First-principles data

Q: What does LAK on r2SCAN geometries give for an O atom (bonded to 1 In and 2 Ga; 3.11 Å from the defect) at an O vacancy holding one H (charge +1; as H on metal; the missing O was bonded to 1 In and 2 Ga; nearest metals Ga at 1.9 Å, In at 2.2 Å, Ga at 2.4 Å, Ga at 2.9 Å and Ga at 3.5 Å) in In-Ga-O in the amorphous phase (In:Ga at. ratio 1:1) (remark: such values missed their lab check; a learned potential made the glass)?
A: The nuclear quadrupole coupling constant C_Q of ¹⁷O is 3.95 MHz.

Q: What does DFT (PBEsol) give for randomly placed Mo atoms on Rh sites in Rh in Fm$\bar{3}$m, no. 225 (c = 12.0/100 per lattice site)?
A: The D$_{calc}$ is 12.4 g cm⁻³ and the relative volume difference from the pristine crystal with the same number of sites (uncertain by 0.5 percentage points or more) is 1.4 %.